DFT results

phonons alone in r2SCAN, at 300 K run on protactinium boride PaB₄ (space group P4/mbm, tetragonal) finished: mean free path of electrons at 300 K in r2SCAN = 9.6 nm
r2SCAN+rVV10 run on AgCuGa₂Te₂Se₂ (space group C2, monoclinic) finished: formation energy = -0.40 eV/atom